| crystal | space group | case | functional | result |
|---|---|---|---|---|
| monoclinic NaTmS$_{2}$O$_{8}$ | P2$_{1}$/m | - | GGA-PBEsol | lattice constant a 4.675 Å; b 6.868 Å; unit-cell parameter c 9.671 Å; mass density 4.142 g/cm³; average nearest-neighbour interatomic distance 1.613 Å; β angle of the conventional unit cell 97.37 degrees |
| YPt6Ga | P4/mmm | Zn substituting for Ga, 1 in 4 | r2SCAN meta-GGA | lattice constant a 4.036 Å; unit-cell parameter c 7.888 Å; mean dopant–neighbour distance over the 12 closest atoms 2.772 Å; change in average atomic volume -0.155 % |
| orthorhombic Na$_{2}$YbCdSb$_{2}$ | Pmc2$_{1}$ | substitutional gallium on the cadmium site (Ga$_{Cd}$), 1 in 4 | GGA-PBEsol | lattice constant a 4.640 Å; b 9.107 Å; unit-cell parameter c 7.528 Å; mean dopant–neighbour distance over the 4 closest atoms 2.812 Å; change in average atomic volume -0.825 % |
| tetragonal Cu$_{2}$CdSnTe$_{4}$ | I$\bar{4}$2m | substitutional tungsten on the cadmium site (W$_{Cd}$), 1 in 4 | r2SCAN meta-GGA | lattice constant a 6.261 Å; unit-cell parameter c 12.31 Å; mean dopant–neighbour distance over the 4 closest atoms 2.604 Å; change in average atomic volume -0.321 % |
| trigonal YSb$_{4}$Te$_{7}$ | P$\bar{3}$m1 | substitutional bismuth on the antimony site (Bi$_{Sb}$) (3-fold site), 1 in 12 | r²SCAN+D3(BJ) | lattice constant a 4.361 Å; unit-cell parameter c 23.97 Å; mean dopant–neighbour distance over the 3 closest atoms 3.036 Å; change in average atomic volume 0.445 % |
| HfZrTi2N4 | R-3m | Nb substituting for Hf, 1 in 4 | r2SCAN meta-GGA | lattice constant a 3.117 Å; unit-cell parameter c 30.34 Å; mean dopant–neighbour distance over the 6 closest atoms 2.243 Å; change in average atomic volume -0.595 % |
| Hf6ZrTi2 | P6/mmm | - | r2SCAN meta-GGA | lattice constant a 4.904 Å; unit-cell parameter c 9.173 Å; mass density 10.93 g/cm³; average nearest-neighbour interatomic distance 2.893 Å; shortest interatomic distance d$_{min}$ 2.831 Å |
| orthorhombic Si$_{2}$GeSn | Fmm2 | substitutional boron on the silicon site (B$_{Si}$), 1 in 16 | r2SCAN meta-GGA | lattice constant a 4.011 Å; b 9.577 Å; unit-cell parameter c 10.29 Å; mean dopant–neighbour distance over the 4 closest atoms 2.171 Å; change in average atomic volume -2.855 % |